Calculated properties

According to rVV10, cubic Kr (krypton) in Fm-3m (P = 8 GPa) (remark: doubtful) has a hole conductivity effective mass (directional harmonic mean) of 0.903 mₑ.
At the r²SCAN level, wadsleyite (magnesium orthosilicate) in Imma ((001) biaxial strain, ε∥ = +3.6%, ε⊥ = 0) (remark: doubtful) shows a hole conductivity effective mass (directional harmonic mean) of 2.215 mₑ.
According to rev-vdW-DF2, orthorhombic InGaS3 in Cmc21 has a hole conductivity effective mass (directional harmonic mean) of 0.768 mₑ.
According to rev-vdW-DF2, MgSn3O4 in P4mm (at 1 GPa) has a hole conductivity effective mass (directional harmonic mean) of 1.003 mₑ.
At the r²SCAN+D3(BJ)-ATM level, monoclinic C16F8I2 in P21/c shows a hole conductivity effective mass (directional harmonic mean) of 5.942 mₑ.
According to GGA-PBEsol, rhombohedral Co4P4Se3S in R3 (in the Rh4P4Se3S lattice) has a hole conductivity effective mass (directional harmonic mean) of 0.497 mₑ.
At the rVV10 level, monoclinic C3H3BrN2O3 in P21/m (-0.5% biaxial strain parallel to (001)) (remark: doubtful) shows a hole conductivity effective mass (directional harmonic mean) of 2.853 mₑ.
At the SCAN+rVV10 level, post-perovskite magnesium metagermanate in Cmcm (P = 2 GPa) shows a hole conductivity effective mass (directional harmonic mean) of 1.654 mₑ.